DFT results

| Crystal | Symmetry | Case | Method | Remark | Result |
|---|---|---|---|---|---|
| hexagonal VAl₅ intermetallic | P6₃22, No. 182 | (10-10) slab, 8.4 Å thin film | HSE | - | mean density of states in a window of roughly ±0.2 eV centred on EF 0.328 states/eV per atom; spin polarisation near the Fermi level -21.03 %; largest local magnetic moment (spin contribution) 2.587 Bohr magnetons |
| orthorhombic BaAg₅Ga₂ intermetallic | Immm, No. 71 | (010) slab, 11.3 Å thin film | BEEF-vdW | doubtful | mean density of states in a window of roughly ±0.2 eV centred on EF 0.546 states/eV per atom |
| cubic tungsten aluminum selenide W₄AlSe₈(001) slab | F-43m, No. 216 | 10.1 Å thin film | r²SCAN | - | mean density of states in a window of roughly ±0.2 eV centred on EF 0.357 states/eV per atom |
| tetragonal strontium rhodium germanide SrRhGe₃(100) slab | I4mm, No. 107 | 6.6 Å thin film | MGGAC | - | mean density of states in a window of roughly ±0.2 eV centred on EF 0.459 states/eV per atom |
| rhombohedral BaPdZn₂ intermetallic | R3m, No. 160 | (11-20) slab, 4.4 Å thin film | r2SCAN+SOC | - | mean density of states in a window of roughly ±0.2 eV centred on EF 0.602 states/eV per atom |
| hexagonal AuCu₅ intermetallic | P-62m, No. 189 | (10-10) slab, 7.8 Å thin film | GGA-PBEsol | doubtful | mean density of states in a window of roughly ±0.2 eV centred on EF 0.420 states/eV per atom |
| tetragonal VNiGa intermetallic | I4mm, No. 107 | (110) slab, 15.1 Å thin film | vdW-DF3-opt1 | - | mean density of states in a window of roughly ±0.2 eV centred on EF 0.856 states/eV per atom |
| rhombohedral zirconium titanium oxide Zr₆Ti₁₂O(0001) slab | R-3m, No. 166 | 9.6 Å thin film | HSE | - | mean density of states in a window of roughly ±0.2 eV centred on EF 1.116 states/eV per atom |
| FePt₂ intermetallic | - | thin film exposing the (10-10) face, thickness t ≈ 13 Å | SOGGA | - | mean density of states in a window of roughly ±0.2 eV centred on EF 0.858 states/eV per atom; spin polarisation near the Fermi level -44.19 %; largest local magnetic moment (spin contribution) 3.153 Bohr magnetons |
| monoclinic Fe₇Ni₃ intermetallic | C2/m, No. 12 | (100) slab, 12.6 Å thin film | GGA-PBEsol | - | mean density of states in a window of roughly ±0.2 eV centred on EF 1.174 states/eV per atom; spin polarisation near the Fermi level -31.58 %; largest local magnetic moment (spin contribution) 2.908 Bohr magnetons |
| tetragonal TiRu₅Al₄ intermetallic | P4/mmm, No. 123 | (110) slab, 6.4 Å thin film | HISS | - | mean density of states in a window of roughly ±0.2 eV centred on EF 0.390 states/eV per atom |
| tetragonal Mg₃IrAu₂ intermetallic | P4/mmm, No. 123 | (110) slab, 6.6 Å thin film | GGA-PBEsol | doubtful | mean density of states in a window of roughly ±0.2 eV centred on EF 0.398 states/eV per atom |
| MgIn₈ intermetallic | - | thin film exposing the (001) face, thickness t ≈ 10 Å | r²SCAN | doubtful | mean density of states in a window of roughly ±0.2 eV centred on EF 0.361 states/eV per atom |
| orthorhombic NbSn intermetallic | Cmcm, No. 63 | (001) slab, 17.7 Å thin film | GGA-PBEsol | - | mean density of states in a window of roughly ±0.2 eV centred on EF 0.602 states/eV per atom |
| trigonal Mo₂Zn intermetallic | P-3m1, No. 164 | - | r2SCAN+D3(BJ) | - | mean density of states in a window of roughly ±0.2 eV centred on EF 0.345 states/eV per atom; avg. Fermi velocity vF 6.059 10⁵ m/s |
| tetragonal barium palladium silicide BaPdSi₃(100) slab | I4mm, No. 107 | 4.4 Å thin film | r²SCAN | - | mean density of states in a window of roughly ±0.2 eV centred on EF 0.503 states/eV per atom |
| tetragonal Mg₅Pt₃ intermetallic | I4/mcm, No. 140 | (101) slab, 7.0 Å thin film | HSE | doubtful | mean density of states in a window of roughly ±0.2 eV centred on EF 0.317 states/eV per atom |
| LaPdAg2In4 | R-3m | (10-10) surface, 6.7 Å film | r²SCAN | - | mean density of states in a window of roughly ±0.2 eV centred on EF 0.527 states/eV per atom |
| tetragonal zirconium niobium nitride ZrNb₂N(100) slab | P4/nmm, No. 129 | 9.8 Å thin film | GGA-PBEsol | - | mean density of states in a window of roughly ±0.2 eV centred on EF 0.865 states/eV per atom |
| Sc3SiSe | - | (100) film, about 15 Å thick (on the ordered crystal's own axes) | HSE | - | mean density of states in a window of roughly ±0.2 eV centred on EF 0.513 states/eV per atom |
| V8Cr | I4/mmm | (100) surface, 13.3 Å film | HSE | - | mean density of states in a window of roughly ±0.2 eV centred on EF 0.784 states/eV per atom |
| monoclinic AgZn₄ intermetallic | C2/m, No. 12 | (001) slab, 11.0 Å thin film | GGA-PBEsol | - | mean density of states in a window of roughly ±0.2 eV centred on EF 0.259 states/eV per atom |
| Nb2NiGe2 | C2/m | (100) surface, 4.3 Å film | HSE12s | doubtful | mean density of states in a window of roughly ±0.2 eV centred on EF 0.460 states/eV per atom |
| orthorhombic iron silicide Fe₅Si(010) slab | Cmmm, No. 65 | 5.9 Å thin film | HSE | - | mean density of states in a window of roughly ±0.2 eV centred on EF 0.319 states/eV per atom; spin polarisation near the Fermi level -25.19 %; largest local magnetic moment (spin contribution) 3.109 Bohr magnetons |
| VRu3 | Pm-3m | - | vdW-DF-cx | - | mean density of states in a window of roughly ±0.2 eV centred on EF 1.176 states/eV per atom; avg. Fermi velocity vF 4.426 10⁵ m/s |
| tetragonal MnRh₂Al₃ intermetallic | P4/mmm, No. 123 | (101) slab, 11.2 Å thin film | BLYP | - | mean density of states in a window of roughly ±0.2 eV centred on EF 0.523 states/eV per atom; spin polarisation near the Fermi level -40.11 %; largest local magnetic moment (spin contribution) 2.701 Bohr magnetons |
| hexagonal BiTi₄N₂S(11-20) slab | P-6m2, No. 187 | 8.0 Å thin film | r²SCAN | - | mean density of states in a window of roughly ±0.2 eV centred on EF 0.595 states/eV per atom |
| orthorhombic WPd₄Au intermetallic | Pmmm, No. 47 | - | HSE12 | - | mean density of states in a window of roughly ±0.2 eV centred on EF 0.383 states/eV per atom |
| rhombohedral CaIr₂RhAl₄ intermetallic | R-3m, No. 166 | (10-10) slab, 3.6 Å thin film | HSE | doubtful | mean density of states in a window of roughly ±0.2 eV centred on EF 0.320 states/eV per atom |
| hexagonal zirconium zinc indium carbide Zr₄ZnInC₂(11-20) slab | P-6m2, No. 187 | 6.6 Å thin film | r2SCAN+D3(BJ) | - | mean density of states in a window of roughly ±0.2 eV centred on EF 0.628 states/eV per atom |
| Nb5Al3 | - | (101) film, about 11 Å thick, with Zr for the outermost Nb | HSE | - | mean density of states in a window of roughly ±0.2 eV centred on EF 0.606 states/eV per atom |
| tetragonal SrNi₄Ga₂ intermetallic | I4/mcm, No. 140 | (101) slab, 5.2 Å thin film | r2SCAN+rVV10 | - | mean density of states in a window of roughly ±0.2 eV centred on EF 0.786 states/eV per atom |